DFT results

We ran PBE on orthorhombic TiV2WN4 (Pmm2) ((001) in-plane biaxial strain of -0.8%) and found that its volume is 9.2 Å³/atom.

When Cr2W3N5 (P-6m2) is calculated with rSCAN (remark: doubtful), the volume is 9.6 Å³/atom.